HSE06-D3(BJ)//r2SCAN+rVV10 run on amorphous Al2O3 with 7.2 OH per nm², W(CO)6 adsorbed on a full inhibitor layer of aniline (bound by aniline + OH* → C6H6N* + H2O; 4.5 per nm²), 1.11 nm² cell (remark: not checked against measurements; one patch of a glass that a learned potential made; the slab has a lower form) finished: E_ads of the molecule (negative = bound) = -0.43 eV
optB88-vdW//r2SCAN+rVV10 run on amorphous SiO2 with 4.1×10¹⁴ OH/cm², MoCl5 adsorbed on a full inhibitor layer of bis(dimethylamino)dimethylsilane (bound by SiMe2(NMe2)2 + H* → SiC4H12N* + C2H7N; 2.1 per nm²), less one molecule per cell,, 1.45 nm² of surface per supercell (remark: not checked against measurements; a better pose may have been missed; one patch of a glass that a learned potential made; the reference layer relaxed to a lower form; the slab has a lower form) finished: E_ads of the molecule (negative = bound) = -0.85 eV
rev-vdW-DF2//r2SCAN+rVV10 run on clean W(110) surface, (cyclopentadienyl)tris(dimethylamido)hafnium adsorbed on a full inhibitor layer of methanesulfonic acid (bound by MeSO3H → CH3SO3* + ½ H2; 6.1 per nm²), 1.48 nm² of surface per supercell (remark: not checked against measurements) finished: E_ads of the molecule (negative = bound) = -0.73 eV
optB88-vdW//r2SCAN+rVV10 run on HfO2(-111) (monoclinic, chlorinated, terminal Cl 2.3/nm², bridging Cl 6.9/nm²), MoCl5 adsorbed, 1.31 nm² of surface per supercell (remark: not checked against measurements; includes the strain of a crowded layer) finished: E_ads of the molecule (negative = bound) = -0.67 eV
RPBE//r2SCAN+rVV10 run on clean Ru(0001) surface, butyltrihydroxysilane adsorbed, 1.01 nm² of surface per supercell (remark: not checked against measurements) finished: E_ads of the molecule (negative = bound) = 0.24 eV
r2SCAN+rVV10 run on β-Si3N4(0001) with 6.0 OH and 6.0 NH per nm², carrying the product of Ru(dmbd)(CO)3 → Ru(dmbd)(CO)2* + CO, H2 adsorbed, 1.50 nm² of surface per supercell (remark: not checked against measurements; the slab has a lower form) finished: E_ads of the molecule (negative = bound) = -0.08 eV
optB88-vdW//r2SCAN+rVV10 run on bare Mo(110), HfCl4 adsorbed on a full inhibitor layer of (dimethylamino)trimethylsilane (bound by SiMe3(NMe2) → SiC5H14N* + ½ H2; 2.0 per nm²), less one molecule per cell,, 1.54 nm² cell (remark: not checked against measurements) finished: E_ads of the molecule (negative = bound) = -3.12 eV
optB88-vdW//r2SCAN+rVV10 run on bare (100) face of TiN, MoO2Cl2 adsorbed on a full inhibitor layer of benzenethiol (bound by PhSH → C6H5S* + ½ H2; 2.8 per nm²), 1.78 nm² of surface per supercell (remark: not checked against measurements) finished: E_ads of the molecule (negative = bound) = -1.36 eV